Formula & Symmetry & System & Functional & Remark & Mean Fermi velocity [×10⁵ m/s] \\
\hline
Sn3Zr5P & P63/mcm & structure optimized with r2SCAN & r2SCAN with spin–orbit coupling & - & 3.66 \\
In8IrLa2 & P4/mmm & structure optimized with r2SCAN & DFT (r2SCAN) & - & 7.51 \\
HfRhGe & P-62m & r2SCAN structure & r2SCAN with spin–orbit coupling & - & 3.14 \\
ZnCu2Zr3 & Fd-3m & structure optimized with r2SCAN & hybrid DFT (HSE06) & - & 2.50 \\
rock-salt HgTe & Fm-3m & r2SCAN structure & DFT (r2SCAN) & without dispersion, so weakly bound layers or chains may lie too far apart; the lattice has imaginary phonons at 295 K in one or more functionals & 9.15 \\
NbNi3 & Pmmn & r2SCAN structure, axes a < c < b & DFT (r2SCAN) & - & 3.33 \\
ε1-Cu3Ge & Pmmn & at the r2SCAN equilibrium geometry, lattice constants ordered a < c < b & LAK & - & 9.72 \\
RhSi & Pnma & after r2SCAN structural relaxation, unit cell with b < a < c & LAK & - & 3.73 \\
L12 In3Y & - & structure optimized with r2SCAN & r2SCAN with spin–orbit coupling & - & 9.48 \\
SrNi2P2 & I4/mmm & r2SCAN structure & DFT (r2SCAN) & - & 5.30 \\
Pd2Ga & Pnma & r2SCAN structure, axes b < a < c & DFT (PBEsol) & - & 5.69 \\
ZrNiH3 & Cmcm & r2SCAN structure, axes a < c < b & LAK & - & 4.60 \\
Zr5Ge3 & P63/mcm & structure optimized with r2SCAN & DFT (r2SCAN) & - & 4.03 \\
Be12Ta & I4/mmm & structure optimized with r2SCAN & r2SCAN with spin–orbit coupling & - & 7.31 \\
PtCoO2 delafossite & - & structure optimized with r2SCAN & LAK & - & 11.0 \\
AuLi3 & Fm-3m & structure optimized with r2SCAN & DFT (r2SCAN) & the lattice has imaginary phonons at 295 K in one or more functionals & 9.37 \\
Ta2LaLi2O7 & I4/mmm & structure optimized with r2SCAN & DFT (r2SCAN) & - & 5.48 \\
ScAuGe & P63mc & r2SCAN structure & DFT (PBEsol) & - & 3.87 \\
CsCl-type FeTi & - & structure optimized with r2SCAN & LAK & - & 6.00 \\
filled skutterudite Os4BaSb12 & - & structure optimized with r2SCAN & r2SCAN with spin–orbit coupling & - & 1.97 \\
B2 CdSc & Pm-3m & structure optimized with r2SCAN & LAK & - & 4.90 \\
Chevrel phase Mo6CaS8 & - & structure optimized with r2SCAN & LAK & - & 1.61 \\
Pt2Si3 & P63/mmc & structure optimized with r2SCAN & hybrid DFT (HSE06) & - & 11.2 \\
Cu2TlTe2 & I4/mmm & structure optimized with r2SCAN & hybrid DFT (HSE06) & - & 7.19 \\